First-principles data

We ran GGA-PBEsol on randomly placed Al vacancies in Ru2Al3 (space group I4/mmm, tetragonal) (Al-site fraction 5%, overall site fraction 3.0/100) and found that its d_min(Ru–Ru) is 2.52 Å, its minimum interatomic distance r_min for Ru-Al pairs is 2.46 Å and its d_min(Al–Al) is 2.59 Å.